DFT results

compound & method & remark & E$_a$ for hopping on the upper terrace [eV] & step-edge diffusion barrier (hopping along the step's foot) [eV] & energy barrier for an adatom at the upper step edge to hop down to the lower terrace [eV] & step-edge (Ehrlich–Schwoebel) barrier for interlayer hopping, descent saddle minus terrace saddle [eV] & step-descent barrier by exchange, from the upper step edge [eV] & step-edge (Ehrlich–Schwoebel) barrier for interlayer exchange, descent saddle minus terrace saddle [eV] \\
\hline
single Sn adatom at a square-microfacet (A-type) step on the Pt(111) surface & RPBE & the same calculation in r2SCAN+rVV10 missed its lab check on barriers & 0.171 & 0.414 & 0.308 & 0.159 & 0.528 & 0.379 \\